Hf$_2$SnSrO$_6$ in P4/mmm, tetragonal
functional: MACE-MPA-0 (machine-learned potential)
lowest optical phonon at the zone centre (negative if imaginary): -139.3 cm⁻¹

Al$_3$Ga$_2$As$_4$P in R3m, rhombohedral
functional: GFN1-xTB (tight binding)
lowest optical phonon at the zone centre (negative if imaginary): 37.97 cm⁻¹

InSb in P4/mmm, tetragonal, in the BiSb lattice
functional: PET-OMat-S (machine-learned potential)
lowest optical phonon at the zone centre (negative if imaginary): -31.44 cm⁻¹

In$_2$TeS in Fmmm, orthorhombic
functional: GGA-PBEsol
lowest optical phonon at the zone centre (negative if imaginary): -41.42 cm⁻¹